First-principles data

Within r2SCAN on HSE06 geometries, O replacing C next to P replacing Si in 4H-SiC (No. 186) (4H polytype, charge +2, spin 1/2, on the hexagonal site of C and the quasi-cubic site of Si, about Cs symmetry, nucleus: P with 3 C at 1.78 to 1.79 Å, part of the defect and with the most spin) (remark: the isotropic part lacks core polarization) is found to have an isotropic ³¹P hyperfine coupling a of 961 MHz and an axial ³¹P hyperfine coupling b (A∥ = a + 2b) of 216 MHz. Within PBEsol on HSE06 geometries, P replacing Ge next to a Si vacancy in zinc-blende Si₀.₅Ge₀.₅ (No. 216) (an ordered alloy, charge -1, spin 1, about C3v symmetry, nucleus: P with 3 Si at 2.30 Å, part of the defect, 3.72 Å from the atom with the most spin) (remark: the ground state is unsure; the isotropic part lacks core polarization; in a test radical the isotropic part was over 25% off the all-electron value) is found to have an isotropic ³¹P hyperfine coupling a of -7.13 MHz and an axial ³¹P hyperfine coupling b (A∥ = a + 2b) of -0.46 MHz. Within HSE, interstitial P in zinc-blende InP (charge 0, spin 1/2, about Cs symmetry, nucleus: P with 4 In at 2.55 to 2.58 Å, 3.4 Å from the atom with the most spin, mean of 2 alike) (remark: the isotropic part lacks core polarization) is found to have an isotropic ³¹P hyperfine coupling a of 80.8 MHz and an axial ³¹P hyperfine coupling b (A∥ = a + 2b) of 6.66 MHz. Within PBEsol on HSE06 geometries, P on Si's site in Si2N2O (Cmc21) (charge 0, spin 1/2, about C1 symmetry, nucleus: P with 1 O at 1.69 Å and 3 N at 1.70 to 1.81 Å, part of the defect and with the most spin) (remark: this charge is never the stable one; the isotropic part lacks core polarization; in a test radical the isotropic part was over 25% off the all-electron value) is found to have an isotropic ³¹P hyperfine coupling a of 3117 MHz and an axial ³¹P hyperfine coupling b (A∥ = a + 2b) of 105 MHz. Within PBEsol on HSE06 geometries, P on Si's site next to interstitial O in α-quartz SiO2 (P3221) (charge 0, spin 1/2, about C2 symmetry, nucleus: P with 5 O at 1.57 to 1.65 Å, part of the defect, 1.57 Å from the atom with the most spin) (remark: the isotropic part lacks core polarization; in a test radical the isotropic part was over 25% off the all-electron value) is found to have an isotropic ³¹P hyperfine coupling a of -104 MHz and an axial ³¹P hyperfine coupling b (A∥ = a + 2b) of -2.29 MHz. O replacing P in 3C-GaP (charge 0, spin 1/2, about C3v symmetry, nucleus: P with 4 Ga at 2.36 Å, 5.95 Å from the atom with the most spin, mean of 3 alike) was studied in PBEsol on HSE06 geometries (remark: the isotropic part lacks core polarization; in a test radical the isotropic part was over 25% off the all-electron value), where its isotropic ³¹P hyperfine coupling a equals 54.1 MHz and its axial ³¹P hyperfine coupling b (A∥ = a + 2b) equals 4.87 MHz. Within PBEsol on HSE06 geometries, P replacing Hf in monoclinic HfO₂ (charge 0, spin 1/2, about C1 symmetry, nucleus: P with 3 O at 1.57 to 1.59 Å, part of the defect and with the most spin) (remark: this charge is never the stable one; the isotropic part lacks core polarization; in a test radical the isotropic part was over 25% off the all-electron value) is found to have an isotropic ³¹P hyperfine coupling a of 3121 MHz and an axial ³¹P hyperfine coupling b (A∥ = a + 2b) of 164 MHz. Within PBEsol on HSE06 geometries, P replacing N next to a N vacancy in wurtzite GaN (No. 186) (charge 0, spin 1/2, about Cs symmetry, nucleus: P with 4 Ga at 2.21 to 2.26 Å, part of the defect, 3.57 Å from the atom with the most spin) (remark: the isotropic part lacks core polarization; in a test radical the isotropic part was over 25% off the all-electron value) is found to have an isotropic ³¹P hyperfine coupling a of -12.7 MHz and an axial ³¹P hyperfine coupling b (A∥ = a + 2b) of -0.88 MHz. P replacing Si next to interstitial H in β-Si₃N₄ (charge -1, spin 1/2, about C1 symmetry, nucleus: P with 2 N at 1.74 to 1.76 Å, part of the defect and with the most spin) was studied in DD-PBE0 on HSE06 geometries (remark: this charge is never the stable one; the isotropic part lacks core polarization), where its isotropic ³¹P hyperfine coupling a equals 299 MHz and its axial ³¹P hyperfine coupling b (A∥ = a + 2b) equals 274 MHz.